First-principles data

orthorhombic LaAu3Bi in Cmcm, no. 63
functional: r2SCAN
L* value: 81
CIE a*: -1
yellowness (b*): 7
C* value in CIELAB color space: 7

monoclinic CsMnF4·2H2O in C2/c, no. 15
functional: r²SCAN+U
⟨μ_spin(Mn)⟩ including induced moments: 4 Bohr magnetons